When the reaction Si-C + H2 → Si-H + H-C of one molecule with one Si-C bond in Si₃₆N₂₂C₂₈H₅₄ model of a-SiCN:H at 39 at% H (at one 1.92 Å bond picked as typical, with the attacked Si bonded to 2 N and 2 C, and the leaving C to 4 Si at angles of 98°, 106° and 108° to the bond, with the molecule beside it, before it reacts) is calculated with r2SCAN+rVV10 (remark: the glass is a bond-switching model), the distance from the attacked Si to the leaving C is 1.92 Å, the distance from the attacked Si to the molecule's attacking H is 5.80 Å, the distance from the molecule's attacking H to the transferred H is 0.75 Å and the distance from the leaving C to the transferred H is 6.71 Å.
When the reaction Si-C + H2O → Si-OH + H-C of one molecule with one Si-C bond in amorphous silicon oxycarbide with 9% C and no H (modelled as Si42C10O64) (at one 2.05 Å bond picked for a low transition state, with the attacked Si bonded to 2 O and 2 C, and the leaving C to 4 Si at angles of 100°, 101° and 113° to the bond, with the molecule beside it, before it reacts) is calculated with r2SCAN+rVV10 (remark: the glass is a bond-switching model), the distance from the attacked Si to the leaving C is 2.06 Å, the distance from the attacked Si to the molecule's O is 3.12 Å, the distance from the molecule's O to the transferred H is 0.97 Å and the distance from the leaving C to the transferred H is 4.30 Å.